With DFT-HSE06, we obtain for an arsenic–boron defect pair (As_{Ga}–B_{Ga}) in GaAs (charge +1, spin 1/2, about Cs symmetry, nucleus: Ga with 4 As at 2.45 to 2.46 Å, 10.52 Å from the atom with the most spin) a Voronoi spin population of the atom of 0.009 electrons, a l = 0 projected spin population in the atom's PAW sphere of 0.003 electrons and a l = 1 component of the spin population in the atom's PAW sphere of 0.005 electrons.

With DFT-r2SCAN, we obtain for an O atom (bonded to 2 In and 1 Ga; 3.00 Å from the defect) at an O vacancy holding one H (charge +1; as H on metal; the missing O was bonded to 3 In; nearest metals In at 2.0 Å, In at 2.1 Å, In at 2.4 Å, Ga at 3.1 Å and Zn at 3.3 Å) in amorphous mixed oxide of indium, gallium and zinc in the atomic proportions 2:3:1 (remark: not checked against measurements; a learned potential made the glass; without the cell's charged background, about 0.2 eV higher per unit of positive charge; with the core hole its sign may differ) an initial-state contribution to the O 1s binding energy shift from the average over O atoms in the defect-free film of 0.18 eV and an initial-state O 1s core-level shift (CLS) from the same atom's binding energy in the pristine structure of 0.18 eV.

Calculations on a short-circuited Mo(110)/wurtzite Al0.67Sc0.33N(0001)/Mo(110) capacitor (8 cation planes thick, ordered alloy with zigzag chains of the rarer cation, bcc Mo strained to fit the film, abrupt single-domain model, with Al in place of the metal of the electrode's first plane at its top interface, polarized toward the top interface) with LDA on r²SCAN+rVV10 geometries (remark: not checked against measurements; an electrode reconstructed) yield a ΔΦB,n,top relative to the unmodified interface of -0.09 eV.

Calculations on a random O atom in amorphous mixed oxide of indium, gallium and zinc in the atomic proportions 1:3:2 (defect-free) with LAK with a full core hole on r²SCAN geometries (remark: such values missed their lab check; a learned potential made the glass) yield a mean E_onset at the O K edge (4 sites bonded to 1 Ga + 2 Zn, threshold 0.25 Mb, broadening 1 eV, calibrated to expt. ZnO peak) of 532.12 eV, a mean E_onset at the O K edge (3 sites bonded to 1 Ga + 3 Zn, threshold 0.25 Mb, broadening 1 eV, calibrated to expt. ZnO peak) of 532.39 eV, a mean E_onset at the O K edge (4 sites bonded to 2 In + 1 Ga, threshold 0.25 Mb, broadening 1 eV, calibrated to expt. ZnO peak) of 531.55 eV, a mean E_onset at the O K edge (7 sites bonded to 1 In + 2 Ga, threshold 0.25 Mb, broadening 1 eV, calibrated to expt. ZnO peak) of 532.30 eV, a 5-site average of the K-shell photoabsorption threshold Eth of O in a coordination environment of 1 In, 1 Ga and 1 Zn (0.25 Mb crossing, 1 eV smearing, calibrated to the experimental ZnO peak position) of 531.92 eV and a mean E_onset at the O K edge (3 sites bonded to 1 In + 3 Zn, threshold 0.25 Mb, broadening 1 eV, calibrated to expt. ZnO peak) of 531.84 eV.

With DFT-PBEsol, we obtain for a free-standing [110] nanowire (d = 1.91 nm) of CoAl (space group Pm-3m) (102 atoms per repeat, as Al51Co51) (remark: this method missed its lab check on elements' work functions) a WF of 4.38 eV.

With PBE0-D3(BJ) on r²SCAN+rVV10 geometries, we obtain for the reaction Si-C + CH3OH → Si-OCH3 + H-C of one molecule with one Si-C bond in organosilicate glass (SiCOH) with 25% of the bridging O atoms replaced by CH2 (Si32C16O48H32 supercell) (at the bond with the lowest transition state found) (remark: barely checked against measurements; the glass is a bond-switching model; probably about 0.2 eV too low, to judge by coupled cluster on molecules) a barrier to reaction from the molecule's energetically most favourable state beside the bond of 1.81 eV.

Calculations on a hafnium–vacancy defect pair (Hf_{Si}–v_{N}) in β-Si3N4 (space group P6_3/m) (charge -2, spin 1/2, on the N site with 3 Si at a mean 1.74 Å, about Cs symmetry, nucleus: N with 3 Si at 1.72 to 1.74 Å, 3.6 Å from the atom with the most spin, mean of 2 alike) with r²SCAN on HSE06 geometries (remark: in a test radical the isotropic part was over 25% off the all-electron value) yield an a_iso(¹⁴N) of 7.65 MHz and a ¹⁴N anisotropic hyperfine constant b (A∥ = a + 2b) of 1.37 MHz.

Calculations on a nitrogen–sodium defect pair (N_{O}–Na_{Mg}) in MgO (charge +4, Cs symmetry, local vibrational mode: the highest of 3) with DFT-r2SCAN (remark: its lab check passed, but had no case like this) yield a harmonic vibrational wavenumber of 956 cm-1 and a harmonic frequency ω with nitrogen-15 substituted for the defect's nitrogen-14 atom of 934 cm-1.

Calculations on the decomposition of NH3* to NH2* + H* over Ir(211) in the presence of coadsorbed cyclopentadienyl (Cp) at 1.6 nm⁻² (1.82 nm² cell) with harmonic transition-state theory on optB88-vdW//rev-vdW-DF2 (remark: the same calculation in rev-vdW-DF2 missed its lab check on clean surfaces' barriers) yield a 200 °C forward rate constant, log10(k/s⁻¹) of 4.4, a 300 °C forward rate constant, log10(k/s⁻¹) of 5.9, a 400 °C forward rate constant, log10(k/s⁻¹) of 6.9 and a common logarithm of the rate constant of the back reaction in s⁻¹ per site, at 300 °C and unit coverages of 0.0.

Calculations on the B primary knock-on atom (PKA) in BN (hexagonal BN structure, bonded to 3 N, 192-atom cell at 0 K, at r2SCAN+rVV10's lattice, kicked along [1 -0.49 -0.51 -0.02], 31° from pointing at a bonded neighbour, on a line that passes 0.1 Å from the B atom 2.5 Å ahead, one trajectory after a recoil of 67.5 eV) with DFT-r2SCAN (remark: not checked against measurements) yield a stored energy of the relaxed damage of 14.57 eV.

With RPBE, we obtain for Sn_3/RuAl(110) (clean surface) (unreacted with the surface) (remark: the same calculation in r2SCAN+rVV10 missed its lab check) an E(heaped or upright) − E(flat-lying) of 1.57 eV.

With harmonic transition-state theory on rev-vdW-DF2, we obtain for the reaction Pt(CH3)2(CO)2* → Pt(CH3)2(CO)* + CO* on Si-terminated PtSi(011) (axes b < a < c) precovered with 2.5 H per nm² (1.58 nm² cell) (remark: this method missed its lab check on clean surfaces' barriers; only an estimate, as no saddle converged; may be too fast, as any rise to the separated fragments isn't counted) a log10 of the unblocked reaction probability per gas-surface encounter at 300 °C (no blocking by the layer) of 0.0.

Calculations on the protolytic ligand substitution of NbCl5(g) with CH3C(O)OH(g) that produces Nb(CH3C(O)O)Cl4(g) and releases HCl(g) with transition-state theory with Eckart tunneling on r²SCAN-D4//ωB97X-D3(BJ) (remark: the same calculation in ωB97M-V missed its lab check on rates; overstated, as the saddle lies below the reactants) yield a log10 k at 100 °C (high-pressure limit, k in cm³ molecule⁻¹ s⁻¹) of -14.0, a log10 k at 200 °C (high-pressure limit, k in cm³ molecule⁻¹ s⁻¹) of -14.0, a log10 k at 300 °C (high-pressure limit, k in cm³ molecule⁻¹ s⁻¹) of -13.9 and a log10 k at 400 °C (high-pressure limit, k in cm³ molecule⁻¹ s⁻¹) of -13.8.

With DFT-HSE06, we obtain for potassium substituting for gallium in Ga3AlP4 (space group P-43m) (an ordered alloy) a FWHM at 300 K of the luminescence from hole capture by a centre of charge -2 of 0.24 eV.

With rev-vdW-DF2, we obtain for the reaction HCOOH* → HCOO* + H* on Mo(321) precovered with 9.0 CO per nm² (1.11 nm² cell) (remark: this method missed its lab check on clean surfaces' barriers; the surface itself rearranges; the layer has a lower arrangement that the search missed; the search may have missed a lower arrangement of the layer) an activation energy from the adsorbed reactant of 0.78 eV.

Calculations on a free-standing [100] nanowire (d = 0.92 nm) of Ru2Al3 (space group I4/mmm) (15 atoms per repeat, as Al9Ru6, 300 K, current along the wire) with DFT-r2SCAN (remark: not checked against measurements; another spin state competes) yield a ballistic Landauer conductance at μ − EF = -0.2 eV of 7.70 G₀, a ballistic Landauer conductance at μ − EF = -0.1 eV of 6.12 G₀, a ballistic Landauer conductance at μ − EF = +0.1 eV of 6.95 G₀ and a ballistic Landauer conductance at μ − EF = +0.2 eV of 6.52 G₀.

Calculations on a Ga atom (bonded to 4 O; 2.32 Å from the defect) at interstitial H (charge +1; as a hydroxyl; nearest metals Ga at 2.3 Å, Zn at 2.4 Å, Zn at 2.8 Å, Ga at 3.0 Å and Ga at 3.3 Å) in amorphous oxide of Ga and Zn in the atomic ratio 5:1 with DFT-r2SCAN (remark: such values missed their lab check; a learned potential made the glass) yield a ⁷¹Ga C_Q of 26.5 MHz and a quadrupole asymmetry parameter η of 0.68.

Calculations on erbium substituting for lead in PbZrO3 (space group Pbam) (on the 4h site with 8 O neighbours at a mean 2.73 Å) with DFT-HSE06 (remark: the host's gap is unsure; the carriers may be the host's own; this method missed its lab check; 4f levels left out) yield a (+/-) CTL above the VBM of 3.57 eV and a (+/-) CTL below the CBM of 0.35 eV.

With r²SCAN on HSE06 geometries, we obtain for a gallium–gallium defect pair (Ga_{Sn}–Ga_{Sn}) in tetragonal rutile SnO2 (charge -1, spin 1/2, about Cs symmetry, nucleus: Sn with 6 O at 2.06 to 2.09 Å, 4.76 Å from the atom with the most spin, mean of 2 alike) (remark: the isotropic part lacks core polarization) an isotropic ¹¹⁹Sn hyperfine coupling constant A_iso of 21.3 MHz and an anisotropic part (A∥ − a)/2 of the ¹¹⁹Sn hyperfine interaction of -0.84 MHz.

Calculations on He migration by the interstitial mechanism in Ta2N (space group P-31m) with PBEsol on rescaled r²SCAN geometries (remark: not checked against measurements; reaching this path from the most stable site may cost more) yield a diffusion barrier in the (001) plane without zero-point correction of 0.25 eV and an energy barrier to diffusion parallel to the (001) plane with zero-point vibrational energy from r2SCAN of 0.22 eV.

Calculations on the band of the Si-O stretch of OH bonded to Si (the higher in wavenumber of 2 such; 3 modes per cell) on amorphous Si2N2O with 1.7 NH2, 3.4 OH and 3.4 NH per nm² (1.2 nm² cell) with r²SCAN+rVV10 (remark: such values missed their lab check in r2SCAN+rVV10; one small patch, and a learned potential made the glass) yield an intensity-weighted band centre (harmonic) of 958 cm-1.

Calculations on (Zr, Li)-codoped rock-salt MgO (1 Zr and 2 Li replacing Mg, 16 formula units) (lowest arrangement found, stress-free, space group Cm, pseudocubic axes a ≤ b ≤ c) with DFT (LDA) (remark: the same calculation in r2SCAN+rVV10 missed its lab check) yield a soft-mode frequency along the a axis of 398 cm-1, a soft-mode frequency (E ∥ b) of 321 cm-1, a soft TO mode frequency for E ∥ c of 325 cm-1, a soft-mode fraction of the ionic dielectric constant along a of 0.10, a ratio of the soft-mode dielectric strength to the ionic permittivity along b of 0.14 and a fraction of the c-axis ionic permittivity due to the soft mode of 0.17.

Calculations on a hydroxyl's O at interstitial H (charge +1) in amorphous mixed oxide of indium, gallium and zinc in the atomic proportions 5:1:6 with LAK with a full core hole on r²SCAN geometries (remark: such values missed their lab check; a learned potential made the glass; some sites aren't minima in HSE06; some sites include a lasting rearrangement of the glass) yield a centroid of the O K-edge X-ray absorption spectrum between 528 and 548 eV, broadened by 1 eV, aligned to the experimental peak of ZnO and averaged over the 7 sites where O is coordinated by 3 In of 539.25 eV, an O K-edge XAS centroid (528–548 eV, 1 eV broadening, calibrated to the measured ZnO peak), averaged over the 8 sites bonded to 1 In and 2 Zn of 539.30 eV, an O K-edge onset shift relative to the same atom without the defect, averaged over 30 sites of 1.95 eV, a shift of the O K-edge absorption threshold with respect to the same atom in the absence of the defect, minimum across 30 sites of 1.01 eV, a maximum signed shift among 30 sites of the O K-edge NEXAFS onset from that of the same atom in the defect-free cell of 2.55 eV and a standard deviation (1σ) of the O K-edge absorption onset shift over 30 sites of 0.34 eV.

Calculations on the reaction Rh(C2H4)2(Cp)* → Rh(C2H4)(Cp)* + C2H4* on Rh(211) precovered with 11.2 H per nm² (1.78 nm² cell) with harmonic transition-state theory on RPBE//rev-vdW-DF2 (remark: may be too fast, as any rise to the separated fragments isn't counted; further bonds break past the saddle) yield a log10 of the unblocked reaction probability per gas-surface encounter at 300 °C (no blocking by the layer) of -12.1.